| formula | space group | system | method | V/N [Å³ per atom] |
|---|---|---|---|---|
| double perovskite barium manganese tungstate | - | - | PET-OMat-S+D3(BJ) (machine-learned potential) | 14.2 |
| InGaAl2P4 | Pm | 1 + 1 superlattice | PET-MAD-S 1.6+D3(BJ) (machine-learned potential) | 21.4 |